- BeHgPbSe4 (Ama2, orthorhombic): optB86b-vdW (remark: doubtful: it includes the strain energy of another functional's geometry) ΔE vs. I-4 order 32.23 meV per atom
- rock-salt InP (Fm-3m), at 1 GPa: GFN1-xTB (tight binding) bulk modulus 105 GPa; vs experimental value: InP (6-coordinate, Fm-3m): bulk modulus 130 GPa (high-pressure phase)
- C12Cl8N4S2 (C2/m, monoclinic): HSE06+D3 cell volume per atom 17.8 A^3/atom
- Ba2IrAl (R3m, rhombohedral): rev-vdW-DF2 formation energy -0.35 eV per atom
- AsGaCl6 (R-3): r2SCAN average electron effective mass 0.93 m_0
- Cd4MgS4Te (Imm2, orthorhombic): PBEsol lowest optical phonon frequency at Γ (imaginary shown as negative) 32.31 cm⁻¹
- CaZnBiSb (I4/mmm), -0.5% biaxial strain in the (100) plane: HSE06 calculated bandgap energy 0.00 eV
- Ti6VCrMn8 (I4/mmm, tetragonal): PBEsol+DMFT largest long-lived d-shell local moment in the paramagnetic state 0.363 μ_B, largest instantaneous d-electron local moment 1.985 μ_B, quasi-particle mass in units of the bare band mass 1.351
- L12 NbRu3, +2.4% axial strain in the [110] direction: vdW-DF D(E) averaged from about 0.2 eV below to about 0.2 eV above E_F 1.169 states/eV per atom, mean Fermi velocity ⟨v_F⟩ 4.605 10⁵ m/s
- ScAuAg (P4/mmm, tetragonal): r2SCAN cell volume per atom 18.4 A^3/atom
- PtCo3Al (Imm2): EAM (force field) (remark: doubtful: it relaxed to a cell whose proportions differ from the given one's by over 8%) lowest optical phonon frequency at Γ (imaginary shown as negative) 69.40 cm⁻¹
- Mn2Rh3Sb (P-3m1): r2SCAN D(E) averaged from about 0.2 eV below to about 0.2 eV above E_F 0.275 states/eV per atom, spin polarization near E_F 74.94 %, max. atomic spin moment m_s 3.936 μ_B